DFT results

Compound, System, Functional, Remark, "O K-edge XAS onset energy averaged over 64 sites (at a cross section of 0.25 Mb, broadened by 1 eV, aligned to the experimental ZnO peak) [eV]", "Lowest site-resolved O K-edge NEXAFS onset (64 sites, threshold of 0.25 Mb, spectra broadened by 1 eV and calibrated to the experimental peak of ZnO) [eV]", "Photon energy at which the O K-edge absorption cross-section rises to 0.25 Mb (highest of 64 sites, 1 eV broadening, calibrated on the experimental ZnO peak) [eV]", 1σ(E_onset) for O K-edge absorption over 64 sites [eV], "⟨E_onset⟩ of O K-edge XAS over the 7 sites bound to 2 In and 1 Ga (σ = 0.25 Mb, 1 eV smearing, energy scale set by the measured ZnO peak) [eV]", "Mean O K-edge NEXAFS onset of the 8 sites having 2 In, 1 Ga and 1 Zn as bonded neighbours (threshold of 0.25 Mb, spectra broadened by 1 eV and calibrated to the experimental peak of ZnO) [eV]"
amorphous 2:1:1 indium-gallium-zinc oxide, "random O atom, defect-free", LAK with a full core hole on r2SCAN geometries, such values missed their lab check; a learned potential made the glass, 531.83, 530.79, 533.04, 0.44, 531.84, 531.98